Simulation summary

ordered Mg0.2Cd0.4Zn0.4S [Cm, no. 8], (010) surface, 7.9-Å-thick slab | PBEsol | conduction band minimum below the vacuum level 3.90 eV
barium silver silicide BaAgSi [Immm, no. 71], V_Ba⁰, supercell size: 24 atoms | r²SCAN+SOC | density of electronic states g(E) within roughly 0.4 eV on either side of the Fermi level 0.552 states/eV per atom
LuSn2 [Cmcm], (001) surface, 4.3 Å film | HSE06 | calculated E_gap 0.00 eV
nickel tungsten oxide NiWO4 [P2_1/c, no. 14], (001) surface, 5.0-Å-thick slab | PBEsol+DMFT | highest long-lived on-site d-electron moment in the paramagnetic (PM) phase 1.861 μB | largest instantaneous d-shell magnetic moment 1.908 μB
HfZrTi4N6 [P3m1], F substituting for N (site 2 of 6), 1 in 24 | HSE06 | substitution energy 0.60 eV
Ag2HgSe3SiTe [Cm, no. 8], Sb_Se (site 2 of 2), site fraction 1/12 | PBEsol | density of electronic states g(E) within roughly 0.4 eV on either side of the Fermi level 0.200 states/eV per atom
L12 Fe3Ge, As_Ge, site fraction 1/8 | r2SCAN (remark: doubtful) | total spin magnetic moment of the cell 63.12 μB
barium iridium bismuth nitride Ba2IrBiN [P4/mmm, no. 123], Sb_Ir, site fraction 1/6 | HSE06 | density of electronic states g(E) within roughly 0.4 eV on either side of the Fermi level 0.280 states/eV per atom